Calculated properties

[RPBE//r2SCAN+rVV10] clean copper (100) surface, inhibitor layer of aniline (bound by aniline → C6H6N* + ½ H2), simulation cell cross-section 1.01 nm² (remark: r2SCAN+rVV10 missed its lab check on layers' densities and losses): reaction energy per newly adsorbed molecule as the surface density rises from 0 to 1 molecules/nm² = 1.09 eV, reaction energy per newly adsorbed molecule as the surface density rises from 1 to 2 molecules/nm² = 1.16 eV, reaction energy per newly adsorbed molecule as the surface density rises from 2 to 3 molecules/nm² = 0.27 eV, reaction energy per newly adsorbed molecule as the surface density rises from 3 to 3.9 molecules/nm² = 0.72 eV, reaction energy per newly adsorbed molecule as the surface density rises from 3.9 to 4.9 molecules/nm² = 2.74 eV
[ωB97M-V//r2SCAN+rVV10] methyl-terminated amorphous SiO2 with residual OH (2.8 Si-CH3 and 1.4 OH per nm²), a model of SiOCH, inhibitor layer of acetic acid (bound by AcOH + OH* → C2H3O2* + H2O), simulation cell cross-section 1.45 nm² (remark: r2SCAN+rVV10 missed its lab check on layers' densities and losses; another form might fill its gaps; one patch of a glass that a learned potential made; the slab may have a lower form): reaction energy per newly adsorbed molecule as the surface density rises from 0 to 0.7 molecules/nm² = -0.04 eV, reaction energy per newly adsorbed molecule as the surface density rises from 0.7 to 1.4 molecules/nm² = 0.71 eV
[RPBE//r2SCAN+rVV10] clean molybdenum (110) surface, inhibitor layer of octylphosphonic acid (bound by OctPO3H2 → PC8H18O3* + ½ H2), simulation cell cross-section 1.54 nm² (remark: r2SCAN+rVV10 missed its lab check on layers' densities and losses): reaction energy per newly adsorbed molecule as the surface density rises from 3.9 to 4.6 molecules/nm² = -0.33 eV, reaction energy per newly adsorbed molecule as the surface density rises from 4.6 to 5.2 molecules/nm² = 1.78 eV, reaction energy per newly adsorbed molecule as the surface density rises from 5.2 to 5.9 molecules/nm² = 4.47 eV
[optB88-vdW on rev-vdW-DF2 geometries] bare monoclinic HfO2(001), ordered monolayer of the alcohol C18H38O (R-OH → RO* + H*, R = octadecyl, H* on a surface anion) (remark: not checked against measurements; a small difference, which magnifies errors): ΔE per added molecule (2.53 → 3.79 molecules/nm², ΔE < 0 favorable) = -4.2 eV
[r2SCAN+rVV10 on rev-vdW-DF2 geometries] bare W(110) substrate, ordered monolayer of the phosphonic acid C12H27O3P (R-PO(OH)2 → RPO3H* + ½ H2, R = dodecyl) (remark: not checked against measurements; a small difference, which magnifies errors): ΔE per added molecule (3.54 → 4.04 molecules/nm², ΔE < 0 favorable) = -4.4 eV, ΔE per added molecule (4.04 → 4.72 molecules/nm², ΔE < 0 favorable) = -5.2 eV
[r2SCAN+rVV10 on rev-vdW-DF2 geometries] bare α-Al2O3(0001), ordered monolayer of the alcohol C18H38O (R-OH → RO* + H*, R = octadecyl, H* on a surface anion) (remark: not checked against measurements; a small difference, which magnifies errors): ΔE per added molecule (2.56 → 3.41 molecules/nm², ΔE < 0 favorable) = -3.5 eV, ΔE per added molecule (3.41 → 5.11 molecules/nm², ΔE < 0 favorable) = -2.6 eV
[rev-vdW-DF2] bare Ru(0001) substrate, ordered monolayer of the thiol C2H6S (R-SH → RS* + ½ H2, R = ethyl) (remark: not checked against measurements; a small difference, which magnifies errors): ΔE per added molecule (3.97 → 4.54 molecules/nm², ΔE < 0 favorable) = -2.4 eV, ΔE per added molecule (4.54 → 5.29 molecules/nm², ΔE < 0 favorable) = -2.0 eV
[BEEF-vdW on rev-vdW-DF2 geometries] bare (111)-oriented Cu2O surface, ordered monolayer of the alcohol C4H10O (R-OH → RO* + H*, R = butyl, H* on a surface anion) (remark: not checked against measurements; a non-stoichiometric surface may be more stable; a small difference, which magnifies errors; at one density or more, not every molecule is bonded to the surface; at one density or more, protons moved, so the layer isn't quite the equation's product; at one density or more, includes a rearrangement of the surface): ΔE per added molecule (3.23 → 4.84 molecules/nm², ΔE < 0 favorable) = -0.6 eV